DFT results

compound & system & theory & remark & result \\
\hline
gas-phase abstraction Ru(acac)2(CO)2 + OH → Ru(CH3C(O)CHC(CH2)O)(acac)(CO)2 + H2O & acac: acetylacetonate & PW6B95-D3(BJ)//ωB97X-D3(BJ) & the same calculation in ωB97M-V missed its lab check on transition metals' reaction enthalpies & enthalpy of reaction at 298 K -98.3 kJ mol⁻¹ \\
gas-phase protolysis SiCl(CH$_3$)$_2$(N(CH$_3$)$_2$) + HCl → SiCl$_2$(CH$_3$)(N(CH$_3$)$_2$) + CH$_4$ & - & PW6B95-D3(BJ)//ωB97X-D3(BJ) & - & enthalpy of reaction at 298 K -101.9 kJ mol⁻¹ \\
gas-phase abstraction Ir(EtCp)(CO)2 + Cl → Ir(cyclo[C(CH2CH2)CHCHCHCH])(CO)2 + HCl & - & PW6B95-D3(BJ)//ωB97X-D3(BJ) & the same calculation in ωB97M-V missed its lab check on transition metals' reaction enthalpies & enthalpy of reaction at 298 K -7.6 kJ mol⁻¹ \\
bimolecular gas-phase exchange RuH$_2$F$_3$ + SiH$_4$ → RuH$_3$F$_2$ + SiH$_3$F & - & PBE0-D3(BJ)//ωB97X-D3(BJ) & not checked against measurements; a species has a lower, rearranged form; a species is a high-lying doublet, not what would really form & enthalpy of reaction at 298 K -247.0 kJ mol⁻¹ \\
protolytic cleavage of a ligand from GaF3 by (CH3)2NNH2 yielding Ga(CH3N(CH3)NH)F2 and HF in the gas phase & - & PW6B95-D3(BJ)//ωB97X-D3(BJ) & - & enthalpy of reaction at 298 K 25.9 kJ mol⁻¹ \\
bimolecular gas-phase exchange Al(CH$_3$)$_2$Cl + BBr$_3$ → Al(CH$_3$)BrCl + BBr$_2$CH$_3$ & - & PBE0-D3(BJ)//ωB97X-D3(BJ) & not checked against measurements & enthalpy of reaction at 298 K -105.7 kJ mol⁻¹ \\
gas-phase abstraction Cu(hfac)(vtms) + OH → Cu(Si(CH2)(CH3)2(CHCH2))(hfac) + H2O & hfac: hexafluoroacetylacetonate, vtms: vinyltrimethylsilane, SiC5H12 & ωB97M-V//ωB97X-D3(BJ) & this method missed its lab check on transition metals' reaction enthalpies & enthalpy of reaction at 298 K -65.6 kJ mol⁻¹; reaction Gibbs energy Δ$_r$G at 100 °C and 1 bar -70.0 kJ mol⁻¹; reaction Gibbs energy Δ$_r$G at 200 °C and 1 bar -71.2 kJ mol⁻¹; reaction Gibbs energy Δ$_r$G at 300 °C and 1 bar -72.5 kJ mol⁻¹; reaction Gibbs energy Δ$_r$G at 400 °C and 1 bar -73.6 kJ mol⁻¹ \\
the gas-phase protolysis Sn(CH3)4 + HCOOH → Sn(HCOO)(CH3)3 + CH4 & - & PBE0-D3(BJ)//ωB97X-D3(BJ) & - & enthalpy of reaction at 298 K -89.8 kJ mol⁻¹ \\